Computed values

Formula	Symmetry	Case	Functional	Volume [Å³/atom]
Ca2InCuP2	P-6m2	-	DFT-HSE06	21.9
Nb6IrAl	Pm-3	-	MS-B86bl	17.0
molybdenum vanadium sulfide MoVS4	P2/m	-	r²SCAN+D3(BJ)	17.3
InGa2BP3Sb	Amm2	-	PET-OMat-S (machine-learned potential)	21.6
barium strontium lanthanum oxide Ba2SrLa4O9	R3	-	MACE-MPA-0 (machine-learned potential)	19.6
Be4Te3Se	Amm2	+3% biaxial strain in the (010) plane	DFT-PBEsol	22.4
Mg-Ca-Pt-Al compound MgCaPt2Al2	P-3m1	-	DFT (LDA)	18.0
magnesium cadmium zinc telluride Mg3Cd2ZnTe6	P-4m2	-	DFT-PBEsol	32.7
BeHg3S2Se2	Fmm2	-	DFT-r2SCAN	24.1
Ca2Cu2SiGe	P-6m2	-	DFT-r2SCAN	20.5
InGaPAs	R3m	-	DFT-PBEsol	24.0
yttrium nickel nitride Y2NiN2	I4/mmm	-	DFT-PBEsol	13.9